DFT results

HNEtMe adsorbed on Ru(0001), with a full layer of H in fcc hollows (undissociated, 0.99 molecules/nm²) was studied in r2SCAN+rVV10, where its deformation energy of the surface equals 0.14 eV, its deformation energy of the adsorbate equals 0.07 eV, its interaction energy of the deformed adsorbate and surface equals -0.86 eV and its nonlocal dispersion term of the adsorption energy equals -0.40 eV.
HfBr4 adsorbed on OH-terminated amorphous Al2O3 (7.2 OH nm⁻²) (undissociated, 0.90 molecules/nm²) was studied in r2SCAN+rVV10 (remark: one small patch, and a learned potential made the glass; the surface is metastable, as it has a lower form; a bond of the surface opens), where its deformation energy of the surface equals 1.63 eV, its deformation energy of the adsorbate equals 2.69 eV, its interaction energy of the deformed adsorbate and surface equals -6.82 eV, its nonlocal dispersion term of the adsorption energy equals -0.65 eV, its zero-point energy change on adsorption equals 0.02 eV and its highest harmonic wavenumber of the adsorbate equals 292 cm-1.
H2O adsorbed on bare Cu2O(111) (coverage 0.81 per nm², intact) was studied in r2SCAN+rVV10, where its deformation energy of the surface equals 0.40 eV, its deformation energy of the adsorbate equals 0.03 eV, its interaction energy of the deformed adsorbate and surface equals -1.47 eV, its nonlocal dispersion term of the adsorption energy equals -0.12 eV, its zero-point energy change on adsorption equals 0.11 eV and its highest harmonic wavenumber of the adsorbate equals 3765 cm-1.
Within r2SCAN+rVV10, Cr(CO)6/CoSi2(111), clean surface, Si-Co-Si trilayer termination (undissociated, 0.91 molecules/nm²) is found to have a deformation energy of the surface of 0.00 eV, a deformation energy of the adsorbate of 0.01 eV, an interaction energy of the deformed adsorbate and surface of -0.40 eV and a nonlocal dispersion term of the adsorption energy of -0.33 eV.
NbCl5 on unpassivated TiN(100) (undissociated, 0.86 molecules/nm²) was studied in r2SCAN+rVV10, where its deformation energy of the surface equals 1.17 eV, its deformation energy of the adsorbate equals 2.17 eV, its interaction energy of the deformed adsorbate and surface equals -8.59 eV, its nonlocal dispersion term of the adsorption energy equals -0.75 eV, its zero-point energy change on adsorption equals 0.03 eV and its highest harmonic wavenumber of the adsorbate equals 358 cm-1.
Within r2SCAN+rVV10, EtSH adsorbed on bare monoclinic ZrO2(-111) (undissociated, 0.75 molecules/nm²) is found to have a deformation energy of the surface of 0.16 eV, a deformation energy of the adsorbate of 0.05 eV, an interaction energy of the deformed adsorbate and surface of -1.31 eV and a nonlocal dispersion term of the adsorption energy of -0.33 eV.
Within r2SCAN+rVV10, SiMe2(NMe2)2 adsorbed on amorphous Si2N2O with 1.7 NH2, 3.4 OH and 3.4 NH per nm² (coverage 0.85 per nm², intact) (remark: one small patch, and a learned potential made the glass; the surface is metastable, as it has a lower form) is found to have a deformation energy of the surface of 0.15 eV, a deformation energy of the adsorbate of 0.08 eV, an interaction energy of the deformed adsorbate and surface of -1.12 eV and a nonlocal dispersion term of the adsorption energy of -0.51 eV.
Within r2SCAN+rVV10, Si(100)-(2×1) with one OH and one H on each dimer (OH all on the same side of the row) and adsorbed B2H6 (undissociated, 0.85 molecules/nm²) is found to have a deformation energy of the surface of 0.03 eV, a deformation energy of the adsorbate of 0.00 eV, an interaction energy of the deformed adsorbate and surface of -0.28 eV and a nonlocal dispersion term of the adsorption energy of -0.15 eV.